According to MS2, a neutral W interstitial in HfW2C2 in R-3m (35-atom cell) has a density of states within about 0.4 eV of the Fermi level of 0.425 states/eV per atom.

According to HSE, Pd7Cu2 in P-31m has a bulk modulus of 165 GPa.

According to MEAM (force field), CoCu3 in C2/m has a shear modulus (Hill average) of 57.30 GPa, a Young's modulus (Hill average) of 153.8 GPa, a Poisson's ratio (Hill average) of 0.342, a longitudinal speed of sound in a polycrystal of 5.204 km/s, a transverse speed of sound in a polycrystal of 2.550 km/s and an elastic Debye temperature of 375.0 K.

At the PET-OMAD-S (machine-learned potential) level, Nb3S in Pm-3n shows a formation energy of -0.24 eV/atom.

According to vdW-DF-cx, Cu2BiO4 in C2/c has a density of states within about 0.4 eV of the Fermi level of 0.473 states/eV per atom and a largest spin moment on one atom of 0.002 μB.

At the PET-OMAD-S (machine-learned potential) level, a neutral Ag vacancy (VAg) in La2AgAl7 in P4mm (40 atoms per supercell, pure elements as reference) shows a formation energy of 1.03 eV.

According to r²SCAN, Pt5SiBi in P4/mmm has a lattice constant a of 3.987 Å and a lattice constant c of 7.380 Å.

According to r²SCAN, the (100) surface plane of MgYSn2 in I4/mmm (film thickness 6.8 Å) has a calculated band gap of 0.00 eV.

At the HSE level, a neutral native Ta interstitial (Ta_i) in HfTa3C2 in P6_3/mmc (48 atoms per supercell) shows a density of states within about 0.4 eV of the Fermi level of 0.396 states/eV per atom.

According to HSE, a neutral Se-on-Sn antisite (next to 4 S and 2 Se) in a sheet of Sn3S2Se4 (27-atom cell) has an electron affinity of 4.79 eV.

According to HSE, the (100) surface plane of Sc2O in I4_1/amd (film thickness 10.9 Å) has a work function of 2.54 eV.

At the GGA-PBEsol level, Ti3Co4Ag in C2/m shows a density of states within about 0.4 eV of the Fermi level of 0.792 states/eV per atom.